Calculated properties

Task: estimate the TASK result for Zr_Y (site 1 of 4) in ordered Y3Sc0.5In0.5N4 (P2/m) (1 out of 12).
Answer: calculated widest gap in the density of states around E_F 1.319 eV and calculated energy separation between the highest filled and lowest empty states 0.000 eV

Q: What does r2SCAN+D3(BJ)-ATM+SOC give for a sheet of ordered In0.5Ga0.5S0.5Te0.5 (R3m) (1 monolayer)?
A: The calculated energy band gap is 1.77 eV.

Task: estimate the DFT-PBEsol result for a (100) film of CdCoOS (about 11 Å thick (on the ordered crystal's own axes), with Ca for the outermost Cd) (remark: doubtful: the cells may differ in a second way, such as a distortion that only some of them made, so their differences needn't come from the stated change).
Answer: magnetic moment per atom 0.59 Bohr magnetons per atom

Q: What does DFT-HSE06 give for ordered Cd0.5Zn0.5S0.75Se0.25 (Amm2)?
A: The calculated widest gap in the density of states around E_F is 2.101 eV and the calculated energy separation between the highest filled and lowest empty states is 2.101 eV.